DFT results

KInP2S7 (C2) was studied in DFT-r2SCAN, where its minimum first-shell coordination distance d_min of K equals 3.379 Å and its d_max from K to its first coordination shell equals 3.553 Å.